Computed values

compound & space group & functional & remark & top zone-centre optical mode [cm^-1] \\
\hline
TiMo2 & Fmmm & vdW-DF2 & without LO-TO splitting & 228 \\